gaseous GaEt3⁺, doublet, cation of: triethylgallium (TEGa) | ωB97X-D3(BJ) | zero-point energy: 5.280 eV
H-terminated Si(111) (one H per top-layer Si atom), Cl atom (bonded to Si of the surface; one of 2 alike) of reacted Cl2 (split into 2 × Cl (on Si)), adsorption density 0.87 nm⁻² | PBEsol ΔSCF on r2SCAN+rVV10 geometries (remark: not checked against measurements; other products may be lower) | ΔE_B(Cl 2p3/2) relative to Cl-bound Cl in Cl2 gas: -4.30 eV